Calculated properties

| Crystal | Symmetry | Case | Functional | Remark | Result |
|---|---|---|---|---|---|
| Bi2PbSnO6 | R3, no. 146 | - | r2SCAN meta-GGA | doubtful | mean electron effective mass 0.86 m_e |
| RbK2H2F | I4/mmm, no. 139 | neutral hydrogen vacancy defect, 30-atom simulation cell, with respect to the elemental phases | DFT-LDA | doubtful: it includes the strain energy of another functional's geometry | formation energy 1.44 eV |
| (11-20) SnGe8C surface | R3m, no. 160 | 7.9 Å thick layer | SOGGA | doubtful: it includes the strain energy of another functional's geometry | surface energy 0.75 J/m2 |
| TaGeTe4 | - | silicon at the germanium position in a sheet, 1 in every 6 substituted | GGA-PBEsol | - | substitution energy 0.06 eV |
| (1 0 0) RuRh3 surface | I4/mmm, no. 139 | 5.7 Å thick layer | r2SCAN-L | - | theoretical band gap 0.00 eV |
| Zr4InN | P2/m, no. 10 | neutral nitrogen vacancy defect, 24-atom simulation cell, with respect to the elemental phases | HSE06 hybrid DFT | doubtful: it includes the strain energy of another functional's geometry | formation energy 4.05 eV |
| NbAu2 | P6/mmm | (10-10) surface, 12.0 Å film | GGA-PBEsol | - | density of states within about 0.2 eV of the Fermi level 0.843 states/eV per atom |
| CsVCl6 | F-43m, no. 216 | germanium at the vanadium position, 1 in every 4 substituted | r2SCAN meta-GGA | - | substitution energy 3.20 eV |